* In4SbPAs2 (space group No. 6): PET-OMAD-S (machine-learned potential) ΔH_mix relative to In2PAs (R3m) and In2SbAs (R3m) 11.91 meV per atom